Simulation summary

Calculations on the neutral S vacancy (next to 1 Hf and 2 Zr) in a sheet of HfS6Zr2 (pure-element reservoirs, 27-atom supercell) with PET-MAD-S 1.6 (machine-learned potential) yield a formation enthalpy of 2.82 eV.
With PET-OMAD-S (machine-learned potential), we obtain for neutral Si on the C site (site 3 of 3) in C3GeSi3Sn (P3m1) (pure-element reservoirs, 32-atom supercell) a formation enthalpy of 1.59 eV.
Calculations on the neutral Ti vacancy in S2Ti (P-3m1) (Ti-rich environment, 27 atoms per supercell) with r2SCAN+rVV10 (remark: doubtful: it includes the strain energy of another functional's geometry) yield a formation enthalpy of 7.95 eV.
Calculations on a neutral Nb vacancy in MoNbS4 (P-6m2) (under -1.2% of biaxial strain in the (0001) plane, 24-atom cell, from the pure elements) with PET-MAD-S 1.6 (machine-learned potential) (remark: doubtful: it includes the strain energy of another functional's geometry) yield a formation enthalpy of 5.74 eV.